First-principles data

At the PET-OMat-S+D3(BJ) (machine-learned potential) level, hafnium zirconium titanium sulfide (HfZrTiS6) [P3m1] (remark: without LO-TO splitting) shows a highest Γ-point phonon frequency of 361 cm-1.
According to PET-OMat-S (machine-learned potential), PdPt2Sb2 [R-3m] (+2% uniaxial strain along [1-100], other dimensions held) (remark: without LO-TO splitting) has a highest Γ-point phonon frequency of 165 cm-1.
At the DFT-PBEsol level, iridium silicide (Ir2Si) [Fm-3m] (remark: without LO-TO splitting) shows a highest Γ-point phonon frequency of 390 cm-1.
At the HSEsol level, titanium zinc silicide (TiZn2Si) [P4/mmm] (biaxial ε_∥ = -1%, (001) plane) (remark: without LO-TO splitting) shows a highest Γ-point phonon frequency of 363 cm-1.
At the DFT-PBEsol level, strontium nickel silicide (SrNi2Si) [Pmmn] (remark: without LO-TO splitting) shows a highest Γ-point phonon frequency of 403 cm-1.
At the DFT-PBEsol level, Y3GaSe2 [Immm] (-2% biaxial strain in the (001) plane) (remark: without LO-TO splitting) shows a highest Γ-point phonon frequency of 225 cm-1.
According to DFT-PBEsol, calcium gold aluminum silicide (Ca3AuAl3Si2) [P-62m] (remark: without LO-TO splitting) has a highest Γ-point phonon frequency of 312 cm-1.
At the DFT-PBEsol level, Sr2ZnCdO2Te2 [Cm] (remark: without LO-TO splitting) shows a highest Γ-point phonon frequency of 484 cm-1.
At the DFT-PBEsol level, intermetallic Mo6RuCo [Pm-3] (remark: without LO-TO splitting) shows a highest Γ-point phonon frequency of 294 cm-1.
According to DFT-r2SCAN, lead hafnium oxide (Pb3Hf2O7) [I4/mmm] (remark: without LO-TO splitting) has a highest Γ-point phonon frequency of 716 cm-1.
At the DFT-PBEsol level, CaIn2TiO6 [R3] (at 9 GPa) (remark: without LO-TO splitting) shows a highest Γ-point phonon frequency of 672 cm-1.
At the DFT-r2SCAN level, Ti3S [Cmcm] (remark: without LO-TO splitting) shows a highest Γ-point phonon frequency of 386 cm-1.
At the DFT-PBEsol level, calcium cobalt oxide (Ca3CoO6) [C2/m] (remark: without LO-TO splitting) shows a highest Γ-point phonon frequency of 680 cm-1.
At the DFT-PBEsol level, K3ClBr2 [P-3m1] (remark: without LO-TO splitting) shows a highest Γ-point phonon frequency of 164 cm-1.
At the DFT-r2SCAN level, LiPdAu6 [I4/mmm] (remark: without LO-TO splitting) shows a highest Γ-point phonon frequency of 333 cm-1.
According to PET-OMat-S (machine-learned potential), D019 Fe3Ga [P6_3/mmc] (+1.6% biaxial strain in (10-10), no Poisson relaxation) (remark: without LO-TO splitting) has a highest Γ-point phonon frequency of 271 cm-1.
According to HSE06+D3, hafnium platinum sulfide (Hf2PtS6) [P-3m1] (+2% [11-20] uniaxial strain) (remark: without LO-TO splitting) has a highest Γ-point phonon frequency of 350 cm-1.
According to DFT-r2SCAN, intermetallic Mg2Zr2Cd [I4/mmm] (remark: without LO-TO splitting) has a highest Γ-point phonon frequency of 263 cm-1.
According to SevenNet-l3i5 (machine-learned potential), Hg3Te2I2 [I2_13] (remark: without LO-TO splitting) has a highest Γ-point phonon frequency of 156 cm-1.
According to DFT (LDA), intermetallic CrNb [Pm-3m] (remark: without LO-TO splitting) has a highest Γ-point phonon frequency of 286 cm-1.
At the DFT-r2SCAN level, intermetallic Co2Pt8ZnCd [I4/mmm] (under 10 GPa) (remark: without LO-TO splitting) shows a highest Γ-point phonon frequency of 264 cm-1.
According to DFT-PBEsol, vacancy-ordered double perovskite Rb2SnBr6 [Fm-3m] (+2.25% biaxial strain in the (001) plane) (remark: without LO-TO splitting) has a highest Γ-point phonon frequency of 214 cm-1.
According to PET-OMat-S (machine-learned potential), intermetallic VMnGa [I4mm] (remark: without LO-TO splitting) has a highest Γ-point phonon frequency of 312 cm-1.
At the DFT-r2SCAN level, intermetallic Sc2Pd3Pt [R-3m] (remark: without LO-TO splitting) shows a highest Γ-point phonon frequency of 309 cm-1.